Relaxed structures from a DFT study of these cases:
- a Si vacancy with added 4 H near the interface of amorphous SiO2 on amorphous InGaZnO4
- a Si vacancy near the interface of amorphous SiO2 on amorphous InGaZnO4

They can include metastable forms and reference structures, such as a clean host or a free molecule. Learned potentials proposed many of the starting structures, and made any amorphous part.

A periodic cell (Ga20H4In20O150Si34Zn20, charge +6, net moment 2 μB), relaxed in r2SCAN:
248
Lattice="11 0 0 0 11 0 0 0 26.3236" pbc="T T T"
Si 9.32 10.08 0.028
O 7.634 9.984 0.1
O 4.749 10.264 0.073
O 9.777 0.543 0.448
O 6.762 1.898 0.408
Zn 8.862 2.146 0.548
O 4.668 3.743 0.549
Zn 0.48 5.795 0.498
O 1.559 7.481 0.479
Ga 6.289 0.16 0.69
O 2.165 2.52 0.697
O 2.079 10.407 0.801
In 5.422 5.793 0.86
O 9.563 5.984 0.964
O 6.65 7.47 1.111
O 10.007 9.034 1.09
In 8.638 7.562 1.843
Ga 0.928 8.763 1.824
Zn 3.038 3.894 1.919
In 1.901 1.028 2.15
O 9.084 3.256 2.108
O 1.105 4.781 2.132
O 6.044 10.834 2.466
O 4.307 5.457 2.633
Zn 4.605 9.428 2.617
Ga 10.739 3.675 2.792
O 2.708 8.487 2.797
O 10.945 7.543 3.039
O 5.989 2.925 3.141
O 0.7 10.26 3.156
O 0.466 2.069 3.28
O 3.499 10.971 3.316
O 3.146 2.568 3.414
Zn 7.832 2.6 3.38
O 8.151 8.6 3.588
Ga 5.564 4.602 3.747
Zn 3.682 7.03 3.682
O 7.035 5.714 3.842
Zn 0.842 5.992 3.772
Zn 7.452 10.361 3.759
In 5.02 1.277 3.959
O 8.52 0.958 4.106
Ga 2.255 9.851 4.099
O 5.124 8.305 4.231
O 10.372 4.628 4.401
In 10.613 0.658 4.569
In 9.953 8.286 4.723
Zn 6.854 7.499 4.766
O 2.399 6.214 4.923
Ga 2.501 2.224 5.115
O 6.268 10.99 5.236
In 8.424 5.019 5.29
O 1.659 0.596 5.418
O 4.802 4.68 5.426
O 7.319 3.25 5.548
O 2.628 9.102 5.7
O 9.943 10.054 5.731
O 8.615 7.017 5.822
O 4.185 1.871 5.891
Zn 5.078 9.44 5.881
O 0.197 7.247 6.114
O 10.098 1.944 6.204
O 1.823 3.598 6.2
Zn 10.856 3.741 6.157
Ga 3.137 4.974 6.207
In 7.927 1.275 6.258
Ga 1.958 7.561 6.428
Ga 5.68 3.606 6.712
O 6.205 8.074 6.885
O 9.49 4.834 7.243
In 2.041 10.577 7.248
O 3.146 6.457 7.38
Ga 9.943 6.744 7.408
O 6.173 1.94 7.54
O 4.265 10.263 7.49
Ga 4.544 1.094 7.639
O 6.568 4.979 7.702
Zn 9.85 9.997 7.65
O 3.975 3.987 7.783
Zn 5.275 6.573 7.796
O 7.836 10.723 7.886
Ga 7.419 8.852 8.026
Zn 10.501 1.792 8.181
O 1.679 8.703 8.2
O 9.161 8.237 8.268
O 0.287 0.037 8.399
O 2.795 1.345 8.399
O 8.619 2.242 8.355
Ga 2.481 3.174 8.464
Ga 8.007 4.028 8.492
O 0.345 6.27 8.713
O 0.661 3.311 8.826
Ga 7.101 1.2 9.176
O 4.43 7.641 9.315
In 2.24 7.024 9.353
O 5.156 0.73 9.631
Ga 10.778 4.769 9.553
In 4.74 9.677 9.568
O 8.931 5.005 9.827
O 6.768 8.872 9.791
Zn 0.815 9.608 9.821
O 6.872 3.125 9.874
O 3.293 3.243 10.326
Zn 5.17 3.837 10.309
In 3.1 1.19 10.748
O 2.858 10.142 10.683
O 10.231 10.154 10.823
O 7.703 0.524 10.877
O 6.078 5.676 10.945
O 3.224 6.026 10.93
Ga 4.8 6.957 11.004
Ga 7.893 5.861 11.079
O 1.227 8.059 11.082
In 8.287 9.453 11.085
O 0.486 5.016 11.286
O 9.804 2.438 11.355
Ga 10.483 0.761 11.642
Zn 2.404 4.429 11.559
In 7.79 2.472 11.689
O 8.787 7.32 11.731
O 1.209 1.452 11.854
O 4.686 8.558 12.017
O 5.745 2.88 12.253
In 10.966 6.919 12.272
Zn 10.887 3.616 12.458
O 7.954 4.551 12.514
In 2.546 8.936 12.521
O 3.627 1.407 12.898
H 8.779 4.814 13.014
O 7.37 9.337 13.224
Ga 5.538 9.605 13.311
O 9.825 0.035 13.36
Si 5.091 1.876 13.411
O 5.907 0.445 13.529
O 2.331 4.347 13.52
O 4.428 5.924 13.526
O 10.134 5.363 13.606
O 1.987 7.073 13.601
O 10.285 8.376 13.66
O 1.29 10.215 13.745
In 6.174 4.467 13.823
Zn 8.294 7.702 13.83
Zn 7.864 0.18 13.933
In 1.752 1.449 13.896
H 4.931 6.654 13.943
O 8.221 2.144 13.985
Si 2.818 5.77 14.002
O 10.917 2.665 14.128
Si 10.726 9.858 14.099
O 6.733 6.434 14.206
O 4.066 9.302 14.443
O 5.248 2.859 14.683
Si 9.526 2.448 14.878
Si 9.79 5.585 15.163
O 8.679 6.676 15.457
O 9.114 4.008 15.612
O 3.147 5.889 15.75
O 10.349 10.038 15.68
O 2.241 1.928 15.769
H 3.323 6.848 15.998
Si 3.993 9.656 16.037
O 0.101 5.633 16.077
O 9.722 1.56 16.194
O 7.878 10.807 16.348
O 5.39 10.363 16.381
Si 9.492 0.005 16.637
H 8.942 3.931 16.57
O 2.738 10.491 16.561
O 3.906 8.214 16.857
O 4.471 3.839 17.029
Si 2.445 1.033 17.07
Si 6.516 0.158 17.214
Si 3.383 4.964 17.223
O 6.241 1.755 17.253
O 1.899 4.515 17.621
Si 0.514 5.379 17.612
Si 4.964 2.537 17.908
O 3.731 1.503 17.954
O 1.175 1.032 18.054
O 3.975 6.1 18.207
O 0.872 6.861 18.184
O 9.87 10.807 18.173
O 10.334 4.61 18.401
Si 4.182 7.678 18.373
O 6.585 10.605 18.725
Si 10.898 0.778 18.995
O 8.53 8.112 19.02
O 5.524 8.221 19.055
O 10.057 2.132 19.262
O 5.394 3.101 19.355
O 2.903 8.156 19.438
O 8.607 6.999 19.478
Si 1.35 7.356 19.627
Si 10.229 3.651 19.75
Si 5.922 9.657 19.841
O 0.387 8.46 20.237
O 4.416 10.094 20.324
O 0.358 0.086 20.366
O 3.125 3.875 20.367
O 0.608 3.762 20.54
Si 4.716 3.812 20.646
O 1.71 6.136 20.564
O 9.02 4.129 20.706
O 5.172 5.369 20.804
Si 3.49 8.949 20.954
Si 1.86 4.586 21.06
O 6.765 9.632 21.188
Si 0.648 9.757 21.212
O 2.215 9.589 21.625
O 4.159 7.709 21.699
O 5.001 2.992 21.989
Si 5.053 6.376 22.068
Si 8.81 3.926 22.31
O 6.539 6.878 22.359
O 7.551 2.972 22.567
O 1.961 4.672 22.648
O 10.828 9.737 22.557
O 6.072 0.761 22.732
Si 6.774 10.302 22.715
O 8.938 7.989 22.805
Si 6.113 2.351 22.976
O 10.187 3.379 22.95
O 8.352 10.565 22.993
O 8.556 5.358 23.088
Si 7.882 6.854 23.223
O 4.38 5.574 23.31
Si 9.456 9.445 23.332
O 6.095 9.31 23.766
Si 2.933 5.045 23.882
O 5.745 2.752 24.503
Si 10.609 3.395 24.526
O 2.348 6.336 24.677
O 0.779 2.318 24.768
O 2.998 3.687 24.767
O 7.596 6.941 24.82
O 9.755 9.487 24.908
O 2.835 9.079 25.041
O 3.018 0.903 25.131
O 10.915 4.899 25.116
O 9.176 3.124 25.288
Si 2.276 2.354 25.404
In 8.721 5.24 25.575
In 6.174 8.45 25.604
Si 2.757 7.563 25.665
Si 3.149 10.451 25.887
Si 5.955 3.182 26.052
O 4.313 7.262 26.127
O 6.881 4.532 26.21

A periodic cell (Ga20H4In20O150Si34Zn20, charge +6, net moment 2 μB), relaxed in r2SCAN:
248
Lattice="11 0 0 0 11 0 0 0 26.3236" pbc="T T T"
O 7.666 9.987 0.124
Si 9.366 10.092 0.071
O 4.756 10.272 0.089
O 6.77 1.904 0.424
O 9.843 0.54 0.471
Zn 8.904 2.121 0.466
Zn 0.485 5.797 0.504
O 1.565 7.482 0.471
O 4.667 3.732 0.577
Ga 6.31 0.159 0.701
O 2.143 2.502 0.702
O 2.088 10.4 0.791
In 5.415 5.796 0.892
O 9.589 6.023 0.969
O 6.636 7.477 1.136
O 10.029 9.021 1.119
In 8.638 7.574 1.827
Ga 0.915 8.751 1.819
Zn 3.026 3.878 1.918
O 9.144 3.277 2.008
In 1.884 1.005 2.145
O 1.122 4.766 2.131
O 6.047 10.827 2.47
Zn 4.598 9.421 2.603
O 4.296 5.436 2.653
Ga 10.749 3.643 2.763
O 2.697 8.477 2.784
Zn 7.872 2.498 3.142
O 10.967 7.529 3.051
O 0.698 10.264 3.136
O 6.038 2.889 3.205
O 3.488 10.961 3.316
O 0.535 2.089 3.358
O 3.188 2.573 3.418
O 8.136 8.559 3.595
Zn 3.662 7.023 3.673
Ga 5.542 4.556 3.754
O 7.004 5.675 3.841
Zn 0.836 5.963 3.752
Zn 7.456 10.334 3.764
In 5.027 1.242 3.965
O 8.523 0.952 4.082
Ga 2.241 9.833 4.089
O 5.107 8.283 4.204
O 10.388 4.583 4.4
In 10.592 0.637 4.547
Zn 6.828 7.461 4.742
In 9.939 8.239 4.71
O 2.381 6.188 4.922
Ga 2.478 2.185 5.075
In 8.432 4.965 5.214
O 6.249 10.963 5.249
O 1.647 0.561 5.409
O 4.766 4.632 5.439
O 7.299 3.269 5.713
O 2.594 9.061 5.684
O 9.945 10.013 5.698
O 8.603 6.959 5.814
O 4.164 1.857 5.882
Zn 5.069 9.413 5.854
Zn 10.829 3.672 6.15
O 0.181 7.21 6.115
In 7.894 1.244 6.203
O 10.083 1.889 6.216
Ga 3.111 4.962 6.174
O 1.84 3.546 6.275
Ga 1.94 7.528 6.442
Ga 5.655 3.55 6.694
O 6.17 8.008 6.846
O 9.452 4.788 7.221
In 1.993 10.517 7.226
O 3.152 6.397 7.386
Ga 9.909 6.699 7.378
O 4.245 10.171 7.5
Ga 4.485 1.003 7.586
O 6.102 1.861 7.561
Zn 9.814 9.944 7.596
O 6.436 4.938 7.812
Zn 5.238 6.575 7.836
O 7.816 10.671 7.846
O 3.982 3.876 7.882
Ga 7.383 8.806 7.956
Zn 10.425 1.698 8.201
O 1.693 8.634 8.187
O 2.74 1.255 8.319
Ga 2.361 3.053 8.336
O 9.127 8.192 8.264
O 8.559 2.182 8.357
Ga 7.974 3.98 8.408
O 0.238 10.951 8.391
O 0.345 6.217 8.676
O 0.577 3.236 8.811
Ga 7.049 1.137 9.123
In 2.239 6.964 9.352
O 4.427 7.55 9.436
Ga 10.749 4.732 9.497
Zn 5.004 3.669 9.629
In 4.692 9.607 9.584
O 5.073 0.672 9.664
O 6.743 8.832 9.717
O 6.796 3.146 9.815
O 8.91 4.932 9.764
Zn 0.815 9.567 9.796
O 3.184 3.136 10.244
O 2.729 10.151 10.657
O 7.625 0.463 10.821
In 3.148 1.154 10.821
O 3.183 5.931 10.924
In 8.328 9.447 10.872
O 10.294 10.101 10.906
Ga 7.964 5.849 11.012
O 1.198 7.973 11.045
Ga 4.726 6.893 11.205
O 9.794 2.223 11.281
O 0.404 4.945 11.286
O 6.178 5.814 11.319
Zn 2.327 4.334 11.432
In 7.787 2.446 11.555
O 8.887 7.321 11.589
Ga 10.616 0.657 11.788
O 1.25 1.554 12.014
O 4.586 8.669 11.989
O 5.82 2.748 12.184
Zn 10.821 3.447 12.289
In 0.005 6.852 12.324
O 8.058 4.487 12.416
In 2.469 8.912 12.466
O 3.695 1.436 12.988
H 8.815 4.779 13.004
O 7.318 9.353 13.039
In 6.065 4.649 13.334
O 4.491 6.047 13.33
Ga 5.505 9.641 13.283
O 2.408 4.266 13.444
Si 5.187 1.929 13.453
O 1.962 6.943 13.526
Zn 8.299 7.752 13.496
O 9.897 10.96 13.452
Zn 7.904 0.153 13.672
O 5.912 0.451 13.704
O 10 5.454 13.696
O 10.183 8.259 13.747
Si 2.974 5.733 13.792
O 1.288 9.947 13.8
O 8.277 2.05 13.912
In 1.966 2.131 13.95
O 10.898 2.808 14.111
Si 10.741 9.725 14.178
O 7.309 6.348 14.428
O 5.29 3.092 14.574
O 4.199 9.268 14.571
Si 9.547 2.356 14.832
Si 9.6 5.484 15.226
H 4.309 6.295 15.433
O 9.077 3.873 15.617
O 3.465 5.821 15.572
O 8.223 6.32 15.611
O 10.329 9.88 15.759
O 2.25 2.374 15.914
Si 4.03 9.927 16.012
O 9.816 1.44 16.113
O 10.785 5.845 16.219
H 8.379 3.797 16.288
O 2.79 10.874 16.285
O 5.409 10.37 16.633
O 7.913 10.779 16.575
Si 9.538 10.936 16.681
H 2.594 8.386 16.96
Si 2.489 1.307 17.066
O 4.548 3.943 17.127
Si 3.453 5.074 17.127
O 3.54 8.59 17.106
O 6.296 1.832 17.288
Si 6.571 0.231 17.368
O 1.915 4.772 17.413
Si 0.498 5.55 17.632
O 3.791 1.613 17.994
Si 5.042 2.632 17.974
O 1.254 1.118 18.061
O 4.019 6.276 18.076
O 0.925 7.04 18.189
O 10.009 10.804 18.203
Si 4.12 7.785 18.529
O 10.496 4.726 18.562
O 6.543 10.791 18.92
Si 10.98 0.836 19.001
O 8.483 8.214 18.993
O 5.489 8.381 19.05
O 10.098 2.174 19.219
O 5.488 3.17 19.422
O 8.622 7.084 19.387
O 2.886 8.142 19.628
Si 1.29 7.394 19.719
Si 10.307 3.661 19.802
Si 5.885 9.768 19.961
O 3.167 3.961 20.29
O 0.364 8.518 20.332
O 0.483 0.155 20.368
O 1.548 6.079 20.541
O 4.369 10.12 20.483
O 0.679 3.616 20.624
Si 4.742 3.883 20.675
O 9.073 4.144 20.716
O 5.162 5.45 20.857
Si 1.88 4.557 21.062
Si 3.472 8.978 21.16
O 6.746 9.649 21.283
Si 0.639 9.844 21.276
O 2.172 9.6 21.783
O 4.148 7.724 21.853
O 4.977 3.054 22.021
Si 5.087 6.401 22.173
Si 8.828 3.955 22.32
O 6.567 6.929 22.408
O 7.539 3.025 22.546
O 2.077 4.693 22.628
O 10.745 9.902 22.561
O 6.047 0.811 22.736
O 8.954 8.042 22.829
Si 6.729 10.344 22.805
O 10.211 3.403 22.938
Si 6.11 2.402 22.992
O 8.588 5.396 23.072
O 8.292 10.598 23.132
Si 7.927 6.882 23.259
O 4.458 5.562 23.407
Si 9.435 9.497 23.393
O 6.003 9.364 23.83
Si 2.978 5.044 23.921
O 5.759 2.783 24.522
Si 10.607 3.414 24.524
O 2.37 6.351 24.662
O 0.768 2.318 24.76
O 2.993 3.683 24.791
O 7.632 6.96 24.85
O 9.797 9.485 24.948
O 2.856 9.081 25.034
O 3.018 0.903 25.124
O 10.94 4.895 25.131
O 9.142 3.148 25.217
Si 2.259 2.344 25.41
In 8.734 5.23 25.635
In 6.182 8.453 25.641
Si 2.765 7.569 25.671
Si 3.162 10.453 25.887
Si 5.961 3.191 26.08
O 4.315 7.261 26.145
O 6.871 4.55 26.238

A periodic cell (Ga20H4In20O150Si34Zn20, charge +6, net moment 2 μB), relaxed in r2SCAN:
248
Lattice="11 0 0 0 11 0 0 0 26.3236" pbc="T T T"
O 4.794 10.32 0.026
O 7.673 10.023 0.118
Si 9.373 10.119 0.065
O 9.852 0.575 0.423
O 6.773 1.939 0.449
Zn 8.906 2.152 0.509
Zn 0.489 5.829 0.522
O 1.569 7.522 0.486
O 4.657 3.778 0.596
Ga 6.319 0.193 0.702
O 2.15 2.542 0.709
O 2.139 10.451 0.805
In 5.414 5.844 0.917
O 9.594 6.063 0.972
O 6.648 7.518 1.14
O 10.03 9.066 1.137
In 8.648 7.608 1.841
Ga 0.915 8.772 1.847
Zn 3.018 3.916 1.937
O 9.123 3.312 2.041
O 1.113 4.798 2.149
In 1.903 1.042 2.16
O 6.046 10.825 2.462
Zn 4.607 9.426 2.641
O 4.29 5.47 2.666
Ga 10.738 3.671 2.778
O 2.702 8.497 2.802
O 10.959 7.552 3.062
O 0.711 10.285 3.14
Zn 7.866 2.558 3.225
O 6.014 2.913 3.162
O 0.518 2.107 3.346
O 3.506 10.977 3.334
O 3.172 2.589 3.425
O 8.137 8.572 3.612
Zn 3.647 7.039 3.708
Zn 7.469 10.353 3.75
Ga 5.537 4.573 3.756
Zn 0.82 5.988 3.784
O 7.004 5.682 3.869
In 5.049 1.259 3.955
O 8.54 0.962 4.074
Ga 2.249 9.86 4.108
O 5.112 8.282 4.226
O 10.375 4.607 4.416
In 10.605 0.656 4.552
In 9.939 8.271 4.727
Zn 6.837 7.467 4.756
O 2.371 6.197 4.95
Ga 2.506 2.191 5.097
O 6.263 10.967 5.235
In 8.41 4.972 5.278
O 1.665 0.57 5.399
O 4.749 4.633 5.433
O 7.298 3.227 5.615
O 2.597 9.068 5.695
O 9.941 10.045 5.716
O 8.617 6.969 5.83
O 4.207 1.887 5.873
Zn 5.102 9.421 5.861
Zn 10.832 3.68 6.135
O 0.19 7.261 6.12
In 7.916 1.23 6.195
O 10.1 1.895 6.239
Ga 3.105 4.966 6.185
O 1.845 3.541 6.308
Ga 1.946 7.549 6.494
Ga 5.651 3.522 6.666
O 6.182 8.011 6.871
In 1.992 10.52 7.228
O 9.523 4.796 7.253
O 3.153 6.38 7.415
Ga 9.922 6.727 7.375
O 6.145 1.844 7.53
O 4.278 10.169 7.496
Ga 4.509 1.006 7.583
O 6.507 4.955 7.645
Zn 9.825 9.958 7.626
Zn 5.249 6.521 7.762
O 4.03 3.865 7.901
O 7.824 10.665 7.851
Ga 7.391 8.795 8.001
O 2.751 1.25 8.238
Zn 10.438 1.726 8.235
O 1.744 8.645 8.21
Ga 2.385 3.042 8.33
O 9.143 8.206 8.274
O 8.57 2.225 8.377
O 0.252 10.969 8.404
Ga 7.919 4.004 8.453
O 0.406 6.222 8.638
O 0.609 3.245 8.941
Ga 7.085 1.127 9.089
Ga 10.65 4.788 9.425
In 2.246 6.959 9.406
O 4.402 7.486 9.412
O 5.082 0.699 9.634
In 4.679 9.611 9.557
Zn 4.929 3.556 9.747
O 8.825 5.074 9.699
O 6.749 3.187 9.797
O 6.718 8.823 9.758
Zn 0.853 9.632 9.854
O 3.11 3.099 10.217
O 2.813 10.133 10.672
O 7.634 0.47 10.772
In 3.273 1.123 10.896
O 10.292 10.183 10.914
O 1.279 8.005 11.014
In 8.329 9.459 10.952
Ga 4.938 7.021 11.114
Zn 1.479 3.495 11.208
O 0.203 4.995 11.229
Ga 8.041 5.785 11.185
O 3.372 5.931 11.247
O 9.775 2.351 11.345
In 7.717 2.422 11.559
O 6.262 5.932 11.582
O 8.917 7.353 11.611
Ga 10.581 0.777 11.79
O 1.294 1.571 11.877
O 4.664 8.667 11.988
O 5.728 2.753 12.158
In 0.021 6.934 12.297
O 8.122 4.37 12.418
Zn 10.101 3.918 12.527
In 2.553 8.911 12.556
Si 2.936 5.607 12.802
O 3.664 1.414 13.046
O 2.289 4.148 12.973
O 7.355 9.353 13.104
O 2.028 6.853 13.338
Ga 5.529 9.643 13.338
O 9.907 0.033 13.452
Si 5.171 1.915 13.459
In 6.255 4.57 13.459
Zn 8.35 7.75 13.545
O 5.941 0.455 13.592
O 4.411 5.73 13.61
O 10.142 5.574 13.728
O 10.22 8.332 13.729
O 1.297 10.017 13.74
Zn 7.91 0.145 13.835
In 1.904 2.231 13.895
O 8.234 2.042 14.008
O 10.84 2.827 14.044
Si 10.764 9.798 14.163
O 7.392 6.333 14.474
O 4.113 9.309 14.489
O 5.38 3.02 14.613
H 4.175 5.837 14.584
Si 9.546 2.371 14.858
Si 9.693 5.511 15.232
O 9.107 3.917 15.601
H 2.54 6.428 15.561
O 8.326 6.357 15.644
O 10.341 9.939 15.743
O 3.313 5.91 15.822
O 2.192 2.312 15.867
Si 3.998 9.823 16.035
O 9.863 1.493 16.155
O 10.895 5.785 16.236
H 8.422 3.874 16.288
O 2.758 10.787 16.342
O 5.406 10.537 16.37
O 7.919 10.852 16.495
Si 9.547 10.98 16.678
Si 2.459 1.248 17.02
O 3.84 8.543 17.044
O 4.521 4.019 17.168
Si 6.529 0.27 17.254
O 6.296 1.887 17.297
Si 3.411 5.164 17.27
O 1.908 4.73 17.7
Si 0.487 5.518 17.71
O 3.763 1.628 17.935
Si 4.994 2.656 17.913
O 1.238 1.132 18.062
O 0.819 7.023 18.25
O 9.975 10.823 18.213
O 3.996 6.26 18.344
Si 4.136 7.848 18.437
O 10.363 4.734 18.55
O 6.49 10.732 18.783
O 7.425 6.048 18.942
Si 10.972 0.845 19
O 8.23 6.922 19.137
O 5.487 8.32 19.191
O 10.091 2.179 19.258
O 5.408 3.128 19.429
O 2.853 8.268 19.56
Si 1.294 7.475 19.702
Si 10.256 3.68 19.797
Si 5.878 9.781 19.917
H 6.009 5.656 20.223
O 0.336 8.567 20.337
O 0.466 0.193 20.388
O 3.157 4.074 20.459
O 4.385 10.193 20.468
O 0.641 3.747 20.598
O 1.607 6.217 20.619
Si 4.69 3.75 20.708
O 9.021 4.132 20.737
O 5.314 5.39 20.857
Si 3.448 9.03 21.043
Si 1.807 4.681 21.117
O 6.773 9.734 21.233
Si 0.64 9.875 21.279
O 4.138 7.752 21.75
O 2.184 9.632 21.763
O 4.979 3.025 22.075
Si 5.058 6.505 22.194
Si 8.818 3.953 22.344
O 6.569 6.928 22.373
O 7.531 3.024 22.59
O 10.769 9.914 22.588
O 1.905 4.736 22.702
O 6.046 0.802 22.824
O 8.952 8.052 22.826
Si 6.747 10.34 22.784
O 10.203 3.416 22.958
Si 6.121 2.387 23.061
O 8.567 5.407 23.069
O 8.305 10.605 23.132
O 4.358 5.551 23.262
Si 7.928 6.898 23.264
Si 9.45 9.506 23.395
O 6.045 9.297 23.77
Si 2.896 5.079 23.921
Si 10.607 3.444 24.543
O 5.751 2.823 24.564
O 2.387 6.409 24.673
O 0.772 2.352 24.774
O 2.992 3.727 24.792
O 7.601 6.964 24.844
O 2.86 9.126 25.042
O 9.789 9.468 24.956
O 3.029 0.952 25.118
O 10.946 4.928 25.142
O 9.146 3.183 25.249
Si 2.262 2.382 25.42
In 6.19 8.502 25.646
In 8.73 5.256 25.657
Si 2.772 7.623 25.69
Si 3.183 10.504 25.881
Si 5.958 3.229 26.124
O 4.324 7.303 26.149
O 6.869 4.587 26.273

A periodic cell (Ga20H4In20O150Si34Zn20, charge +6, net moment 2 μB), relaxed in r2SCAN:
248
Lattice="11 0 0 0 11 0 0 0 26.3236" pbc="T T T"
O 4.787 10.327 0.012
O 7.668 10.027 0.109
Si 9.369 10.114 0.058
O 9.851 0.574 0.397
O 6.756 1.934 0.426
Zn 8.893 2.145 0.481
Zn 0.486 5.824 0.524
O 1.559 7.523 0.493
O 4.633 3.781 0.563
Ga 6.306 0.191 0.707
O 2.116 2.555 0.69
O 2.138 10.467 0.805
In 5.406 5.845 0.924
O 9.598 6.057 0.99
O 6.665 7.503 1.133
O 10.017 9.062 1.134
Zn 3.002 3.92 1.931
In 8.657 7.598 1.878
Ga 0.889 8.769 1.865
O 9.104 3.289 2.02
In 1.876 1.055 2.154
O 1.091 4.799 2.155
O 6.026 10.825 2.464
O 4.281 5.467 2.658
Zn 4.576 9.437 2.659
Ga 10.704 3.678 2.779
O 2.664 8.502 2.813
O 5.994 2.916 3.147
O 10.91 7.562 3.081
O 0.68 10.303 3.132
Zn 7.848 2.56 3.225
O 3.483 10.98 3.338
O 0.497 2.12 3.361
O 3.151 2.579 3.398
O 8.109 8.581 3.632
Zn 3.616 7.031 3.702
Ga 5.539 4.579 3.759
Zn 0.776 5.987 3.794
Zn 7.434 10.362 3.773
O 7.01 5.688 3.861
In 5.016 1.276 3.965
O 8.505 0.968 4.098
Ga 2.213 9.884 4.109
O 5.082 8.277 4.226
O 10.308 4.626 4.399
In 10.568 0.667 4.566
Zn 6.802 7.46 4.756
In 9.897 8.276 4.763
O 2.341 6.198 4.938
Ga 2.447 2.218 5.071
In 8.365 4.974 5.333
O 6.222 10.976 5.251
O 1.63 0.58 5.399
O 4.748 4.679 5.419
O 7.244 3.238 5.62
O 2.555 9.088 5.691
O 9.938 10.051 5.749
O 4.144 1.888 5.87
O 8.566 6.977 5.871
Zn 5.065 9.416 5.862
Zn 10.806 3.708 6.113
O 0.149 7.24 6.127
In 7.871 1.258 6.23
O 10.06 1.922 6.238
O 1.771 3.557 6.226
Ga 3.08 4.952 6.199
Ga 1.909 7.554 6.437
Ga 5.592 3.556 6.702
O 6.118 8.004 6.904
In 1.951 10.553 7.229
O 9.53 4.801 7.297
O 3.086 6.434 7.392
Ga 9.889 6.736 7.403
O 6.097 1.874 7.547
O 4.216 10.187 7.474
Ga 4.487 1.016 7.563
O 6.499 4.941 7.685
Zn 9.776 10 7.663
O 3.918 3.989 7.752
Zn 5.202 6.482 7.785
O 7.764 10.655 7.885
Ga 7.354 8.779 8.011
Zn 10.43 1.78 8.216
O 1.664 8.685 8.206
O 2.762 1.276 8.329
O 9.111 8.222 8.302
O 0.225 0.019 8.413
O 8.53 2.197 8.372
Ga 2.464 3.094 8.403
Ga 7.838 3.942 8.53
O 0.323 6.257 8.701
O 0.667 3.259 8.98
Ga 7.01 1.126 9.147
In 2.191 6.978 9.35
Ga 10.616 4.758 9.41
O 4.306 7.492 9.398
In 4.652 9.577 9.507
O 5.096 0.621 9.645
O 8.802 4.948 9.776
O 6.673 8.764 9.779
Zn 0.822 9.616 9.831
O 6.716 3.054 9.875
O 3.226 3.149 10.269
Zn 5.063 3.82 10.494
O 2.825 10.084 10.68
O 7.623 0.43 10.831
In 3.241 1.099 10.78
O 10.259 10.144 10.879
O 6.091 5.634 11.006
O 1.265 7.976 11.015
In 8.294 9.412 10.95
Ga 4.899 6.964 11.059
Zn 1.52 3.512 11.193
O 0.187 4.965 11.234
Ga 7.912 5.714 11.175
O 9.735 2.356 11.331
O 3.369 5.854 11.279
In 7.704 2.375 11.636
O 8.793 7.27 11.646
Ga 10.538 0.764 11.724
O 1.261 1.556 11.784
O 4.664 8.528 12.048
In -0.001 6.887 12.242
O 5.695 2.793 12.286
Zn 10.084 3.906 12.517
O 8.017 4.389 12.514
In 2.54 8.866 12.536
Si 2.971 5.544 12.844
O 3.606 1.34 12.989
O 2.286 4.099 13.013
O 7.358 9.286 13.17
Ga 5.533 9.556 13.339
O 2.058 6.799 13.359
O 9.872 10.995 13.384
O 5.912 0.381 13.517
Si 5.085 1.806 13.469
O 4.508 5.57 13.612
Zn 8.372 7.694 13.592
O 10.158 5.581 13.744
O 10.249 8.305 13.676
O 1.296 10.028 13.702
Zn 7.9 0.123 13.821
In 1.82 2.132 13.833
In 6.41 4.293 13.898
O 8.17 2.043 14.017
O 10.783 2.766 13.997
Si 10.756 9.792 14.102
O 4.13 9.271 14.526
H 4.28 5.778 14.56
O 7.399 6.26 14.597
O 5.288 2.774 14.749
Si 9.476 2.46 14.899
Si 9.57 5.367 15.192
H 0.687 6.082 15.483
O 9.046 3.915 15.575
O 8.412 6.439 15.699
O 10.34 9.92 15.687
O 2.185 2.243 15.799
O 3.431 6.028 15.865
H 3.468 6.995 15.966
O 9.861 1.481 16.113
O 0.029 5.72 16.117
Si 4.032 9.812 16.055
O 5.428 10.519 16.412
O 2.78 10.74 16.405
O 7.937 10.816 16.487
Si 9.567 10.976 16.629
Si 2.477 1.242 16.996
O 3.893 8.475 17.029
O 4.633 4.034 17.129
Si 6.573 0.254 17.271
O 6.344 1.862 17.323
Si 3.547 5.187 17.264
O 2.029 4.703 17.631
Si 0.621 5.473 17.715
O 3.781 1.67 17.886
Si 5.047 2.652 17.893
O 1.273 1.157 18.061
O 0.898 7.008 18.172
O 10.022 10.809 18.16
O 4.06 6.255 18.39
O 10.435 4.723 18.454
Si 4.191 7.847 18.469
O 6.542 10.725 18.804
Si 10.986 0.847 18.96
O 8.508 7.909 19.049
O 10.1 2.181 19.205
O 5.531 8.329 19.209
O 5.409 3.137 19.418
O 2.882 8.281 19.535
O 8.266 6.875 19.618
Si 1.324 7.493 19.649
Si 10.27 3.679 19.735
Si 5.918 9.792 19.941
H 6.125 5.624 20.327
O 0.353 8.585 20.257
O 0.451 0.204 20.364
O 0.659 3.763 20.532
O 3.175 4.118 20.464
O 4.411 10.196 20.47
O 1.595 6.221 20.555
Si 4.702 3.756 20.703
O 9.043 4.145 20.671
O 5.351 5.39 20.866
Si 3.461 9.045 21.042
Si 1.805 4.698 21.1
Si 0.632 9.879 21.24
O 6.795 9.742 21.261
O 4.124 7.748 21.735
O 2.177 9.64 21.726
O 4.973 3.011 22.061
Si 5.049 6.509 22.202
Si 8.823 3.971 22.286
O 6.546 6.956 22.395
O 7.53 3.041 22.517
O 10.767 9.884 22.55
O 1.869 4.782 22.681
O 6.064 0.815 22.837
O 8.938 8.065 22.815
Si 6.767 10.355 22.812
O 10.198 3.434 22.921
Si 6.137 2.404 23.045
O 8.562 5.426 22.983
O 8.326 10.624 23.146
O 4.33 5.547 23.244
Si 7.928 6.899 23.253
Si 9.457 9.506 23.392
O 6.06 9.31 23.789
Si 2.868 5.087 23.913
O 5.78 2.871 24.539
Si 10.585 3.451 24.516
O 0.747 2.355 24.745
O 2.379 6.415 24.678
O 2.962 3.722 24.756
O 7.617 6.942 24.835
O 9.802 9.46 24.95
O 2.848 9.13 25.044
O 3.01 0.957 25.105
O 10.925 4.931 25.131
O 9.12 3.186 25.213
Si 2.234 2.382 25.404
In 8.722 5.252 25.686
Si 2.764 7.63 25.7
In 6.198 8.499 25.659
Si 3.176 10.512 25.879
Si 5.95 3.235 26.117
O 4.319 7.31 26.152
O 6.866 4.585 26.302
